Calculated properties

Calculations on the gas-phase dissociative ionization e⁻ + TiCp(OH)2 → TiCp(OH)⁺ + OH + 2 e⁻ with B2GP-PLYP-D3(BJ)//ωB97X-D3(BJ) (remark: not checked against measurements) yield a thermochemical threshold energy at 0 K of 10.92 eV.
With r²SCAN, we obtain for the V_Si defect in cubic ruthenium monosilicide in No. 221 (remark: this method missed its lab check on diffusion in compounds) an effective formation energy (stoichiometric crystal at 300 °C) of 0.46 eV.